First-principles data

formula; space group; case; functional; remark; result
Mg4ZrN4; P-1; Zr vacancy, in the growth environment that most promotes this defect; r2SCAN with HSE06 band edges; further charges may be stable; formation energy with Fermi level in mid gap 4.68 eV
rutile SnO2; -; pair made of In incorporated on the Sn sublattice and In incorporated on the Sn sublattice; hybrid DFT (HSE06); another spin is within 0.1 eV; net spin moment (charge +1) 1 μB
GaN; -; pair made of Si incorporated on the Ga sublattice and S incorporated on the N sublattice; hybrid DFT (HSE06); -; binding energy (positive if they attract) (S_N(+1) + Si_Ga(+1) → S_N–Si_Ga(+2)) -0.76 eV
AlN; -; pair made of Zn incorporated on the Al sublattice and Zn incorporated on the Al sublattice; hybrid DFT (HSE06); -; "binding energy (positive if they attract) (Fermi level at the valence band's top) 0.14 eV; binding energy (positive if they attract) (Fermi level at mid-gap) -0.63 eV; binding energy (positive if they attract) (Fermi level at the conduction band's bottom) -0.63 eV; binding energy (positive if they attract) (between neutral defects) 0.11 eV"
PtSe2(0001); R-3m; terminated by Se over Pt, Se and Se; r2SCAN+rVV10; -; surface energy 0.2 J/m2
Y2PTe; P63/mmc; (0001) surface, ending in half a plane of Te over Y; r2SCAN+rVV10; -; surface energy 1.3 J/m2
Ca2MgRh4Ge3(101); P-4m2; terminated by a half-occupied layer of Ca over RhGe and, on the other side, terminated by a half-occupied layer of Ca over MgRh; DFT (r2SCAN); -; "mean surface energy 1.32 J/m²; mean tensile surface stress averaged over directions 1.2 N/m"
CuAl3P2Se2; P-4m2; N on Se's site, in the growth that favours it most; r2SCAN with HSE06 band edges; further charges may be stable; formation energy with Fermi level in mid gap 2.33 eV